Crystal; Space group; System; Functional; Remark; Result
organosilicate glass (SiCOH) with two methyl groups to three Si (modelled as Si27C18O45H54); -; reaction Si-CH3 + HCl → Si-Cl + CH4 of one molecule with one Si-CH3 bond, at one 1.84 Å bond picked for a low transition state, with the attacked Si bonded to 3 O and 1 C, and the leaving C to 3 H and 1 Si at angles of 109°, 112° and 112° to the bond; r²SCAN on r²SCAN+rVV10 geometries; "barely checked against measurements; the glass is a bond-switching model; probably about 0.2 eV too low, to judge by coupled cluster on molecules"; "transition-state energy (relative to the free gas and the empty glass) 1.49 eV; activation barrier (from the molecule's lowest state beside the bond) 1.65 eV"
TiO2 in its rutile form; -; (111) film strained 25% of the way to the lattice of WO2, space group C2/c; LDA; not checked against measurements; "strain energy relative to the stress-free cell 11.2 meV per formula unit; mean in-plane stress (positive if tensile) 3.8 GPa; strain imposed on the film's plane through the basal lattice constant (positive if tensile) 1.69 %; strain imposed on the film's plane through lattice constant c (positive if tensile) -1.41 %"
OsSi; Pm-3m, cubic; 0.2 at.% excess Os; PBEsol + dilute-defect thermodynamics; "the same calculation in r2SCAN missed its lab check on diffusion in compounds; a lower path may exist"; "effective activation energy at 300 °C of diffusion by the divacancy, formation plus migration 5.04 eV; effective activation energy at 300 °C of diffusion by the Os interstitial, formation plus migration 8.13 eV"
GaAs; F-43m, cubic; ordered substitutional alloy with Y occupying 1/8 of the Ga sites, neutral Ga7YAs8 cell of symmetry F-43m, in tension along [111], other stresses relaxed; r2SCAN; -; "transverse strain (along [1-10], at 13.8% tensile strain) -2.6 %; transverse strain (along [1-10], at 15% tensile strain) -2.7 %"
Y-substituted wurtzite Al0.83Sc0.17N (8.33% cation-site substitution); -; stress-free, one quasi-random Al36Sc8Y4N48 cell; r2SCAN; -; "static permittivity perpendicular to c (at fixed strain) 9.31; static permittivity along c (at fixed strain) 12.17"
Cu (111), bare; -; "reaction HfCp(NMe2)3 → Hf(C5H5)(NMe2)2* + NMe2* (HfCp(NMe2)3 = (cyclopentadienyl)tris(dimethylamido)hafnium) at a full inhibitor layer of benzotriazole (bound by benzotriazole → C6H4N3* + ½ H2; 4.7 per nm²), less one molecule per cell,, 1.48 nm² cell"; optB88-vdW//r²SCAN+rVV10; "not checked against measurements; a surface atom is drawn up, over an unknown barrier; from a constrained structure, not a true saddle; the inhibitors move aside, over an unknown barrier"; "transition-state energy (relative to the separated reactants) 1.83 eV; activation barrier (from the adsorbed state) 2.88 eV; shift of the transition-state energy by the inhibitor (inhibited less uninhibited surface, each at its best site) 2.23 eV"
SiH3Cl/Mo(110) adsorption system; -; -; RPBE//rev-vdW-DF2; "the same calculation in rev-vdW-DF2 missed its lab check on binding energies; some starts fell apart, so it may be short-lived"; "harmonic free energy of adsorption at 10 Pa (200 °C) -0.66 eV; harmonic free energy of adsorption at 10 Pa (300 °C) -0.42 eV; harmonic free energy of adsorption at 10 Pa (400 °C) -0.17 eV"
isolated He⁰–Tc⁰ atom pair; -; lowest electronic state found, relative to the separate atoms; scalar-relativistic LDA; not checked against measurements; "interaction energy (0.07 Å apart) 10159.0 eV; interaction energy (0.1 Å apart) 5922.6 eV; interaction energy (0.125 Å apart) 4094.2 eV; interaction energy (0.15 Å apart) 2965.3 eV; interaction energy (0.2 Å apart) 1730.9 eV; interaction energy (0.25 Å apart) 1123.0 eV"
(111) SrTiO3/LaScO3 perovskite SL; -; 1 and 1 cation planes in turn, stress-free, space group Pc, pseudocubic axes a ≤ b ≤ c; PBEsol on r²SCAN+rVV10 geometries; not checked against measurements; "mean Born effective charge of Sc along a 4.69 e; mean Born effective charge of Sc along b 4.69 e; mean Born effective charge of Sc along c 4.69 e; mean Born effective charge of Ti along a 5.94 e; mean Born effective charge of Ti along b 5.92 e; mean Born effective charge of Ti along c 5.92 e"
amorphous In-Ga-Zn oxide (In:Ga:Zn = 4:1:1); -; In atom (bonded to 5 O at 2.04 to 2.33 Å), defect-free, quenched sample 2; r²SCAN with semicore states; "such values missed their lab check, which had only other elements; a learned potential made the glass"; quadrupole coupling C_Q of ¹¹⁵In 110 MHz
amorphous InGaZnO4 with 6.9 OH per nm²; -; "surface Zn atom (bonded to 5 O; 1.3 Å below the adsorbate-free surface's top heavy atom) beside the adsorbed product of the step O-H* + O-GaMe2* → (O)2GaMe* + CH4 (earlier: GaMe3 binds at O-H and loses Me as CH4), coverage 0.86 per nm²"; r²SCAN on r²SCAN+rVV10 geometries; "one small patch, and a learned potential made the glass; the surface is metastable, as it has a lower form; the product may have lower forms"; "Bader charge of Zn (ground state) 1.32 e; Bader charge of Zn (with the core hole, counting its charge) 1.92 e"
sapphire (Al2O3); -; nearest-neighbor N_{O}–N_{O} pair, charge 0, atom: N with 1 N at 1.72 Å and 3 Al at 1.82 to 1.96 Å, part of the defect; HSE06 ΔSCF on r²SCAN geometries; such values missed their lab check; core-level N 1s binding-energy shift (relative to N on O's site at charge -1) 2.78 eV
TaF adsorbate on Al3Ta(110), Al-terminated; -; -; rev-vdW-DF2; this method missed its lab check; formation energy (against Ta(s), HF(g) and H2(g)) -0.13 eV
monoclinic β-Ga2O3 (C2/m) with 5.56% of the O atoms replaced by Br (3.2×10²¹ cm⁻³); -; periodic array of neutral dopants, site beside 3 Ga (1 of them tetrahedral), at the undoped r2SCAN lattice; r2SCAN; "the same calculation in HSE06 missed its lab check; forms that distort the whole host were lower"; change from spin-orbit coupling in the optical effective mass (undoped host with as many electrons in rigid bands) 0.0 %
Pt in place of one Si atom 4.5 Å below the Si-terminated hexagonal MoSi2(10-11) surface; -; -; rev-vdW-DF2; this method missed its lab check on pure metals; substitution energy (Pt taken from solid Pt, Si returned to solid Si) 1.25 eV
gas-phase ion-pair formation e⁻ + Rh(thd)(CO) → Rh(thd)⁻ + CO⁺ + e⁻; -; thd: 2,2,6,6-tetramethyl-3,5-heptanedionato; PBE0-D3(BJ)//ωB97X-D3(BJ); "not checked against measurements; a ground state's spin is unsure"; thermochemical threshold energy at 0 K 15.68 eV
substitutional Rh on the Ta site in amorphous Ni50Ta50; -; mean over sites; PBEsol on r²SCAN geometries; "the same calculation in r2SCAN missed its lab check; a learned potential made the glass; only 2 sites gave a value; sites were chosen for an easy hop of the host's atom"; activation energy of the vacancy hop relative to Ta's own (barrier difference less binding) 0.88 eV
Al2O3-on-SiO2 dielectric stack on the (001) surface of silicon; -; "O atom (bonded to 2 Si at 1.63 to 1.65 Å with an angle of 150°; 1.7 Å from the defect's centre; 0.1 Å into the amorphous SiO2 from the Si/SiO2 interface at the channel's lower face) at a Si dangling bond (backed by two Si and one O) (charge 0; spin moment 1 μB; 0.5 Å into the Si from the Si/SiO2 interface at the channel's lower face) in a stack"; PBEsol ΔSCF on HSE06 geometries; "atoms' shifts narrowly missed their lab check; one small model of the interface"; "initial-state part of the O 1s shift (relative to the same atom without the defect) 0.13 eV; final-state (screening) part of the O 1s shift (relative to the same atom without the defect) -0.19 eV"
EI fragmentation Ga(NCO)2 + e⁻ → [NCO]⁺ + Ga(NCO) + 2e⁻ (gas phase); -; -; r²SCAN-D4//ωB97X-D3(BJ); not checked against measurements; thermochemical threshold energy at 0 K 13.90 eV
the reactant complex of the gas-phase protolysis ScBr3 + N2H4 → Sc(NH2NH)Br2 + HBr; -; singlet; PW6B95-D3(BJ)//ωB97X-D3(BJ); not checked against measurements; enthalpy at 298 K relative to the separated reactants -155.5 kJ/mol
dried amorphous SiO2, with strained, exposed Si and 1.4 free OH per nm²; -; Cl atom (bonded to Si of the surface) of reacted BCl3 (split into BCl2 (on O) and Cl (on Si)), coverage 0.69 per nm²; r²SCAN ΔSCF on r²SCAN+rVV10 geometries; "its lab check passed, but had no case like this; one small patch, and a learned potential made the glass; the surface is metastable, as it has a lower form; other products may be lower"; core-level Cl 2p3/2 binding energy (from the vacuum level of the adsorbate-free surface, calibrated to one measured line) 206.03 eV
(010)-oriented 180° domain boundary in polar orthorhombic HfO2, space group Pca2_1; -; with the tetragonal pattern kept and the polar layers shifted by half a cell, strained across the polar axis by 0% along a and +3% along b; r²SCAN+rVV10; not checked against measurements; "theoretical band gap (of a single domain, on the supercell's k-mesh) 4.90 eV; theoretical band gap (with the walls, on the supercell's k-mesh) 4.87 eV; valence band edge relative to a single domain's 0.04 eV; conduction band edge relative to a single domain's 0.01 eV"
Cl/Si(001)-(2×1) with rebonded SB-type steps; -; reaction H(g) + Cl* → HCl(g) (abstraction by a radical) at a surface Si atom that is rebonded to a step, 4.73 nm² cell; RPBE//r²SCAN+rVV10; not checked against measurements; "adsorption energy before reaction (negative if bound) 0.05 eV; reaction energy (from the separated reactants to the separated products) -0.67 eV; reaction energy (from the separated reactants to the adsorbed products, before desorption) -0.61 eV; desorption energy of the gaseous product -0.06 eV"
short-circuited V(001)/PbTiO3(001)/V(001) capacitor with a tetragonal P4mm film; -; 17 cation planes thick, ending in TiO2, bcc V strained to fit the film, abrupt single-domain model, at the interface that the polarization points away from; r²SCAN+rVV10; "not checked against measurements; the electrode is strained by up to 7.9%"; "distance from the film's outermost cations to the electrode's first plane 2.32 Å; buckling of the electrode's first plane 0.00 Å; Bader charge of the nearer half of the electrode 4.78 e/nm²; mean Bader charge of the film's outermost O -1.25 e; greatest height of the film's O beyond its outermost cations 0.42 Å"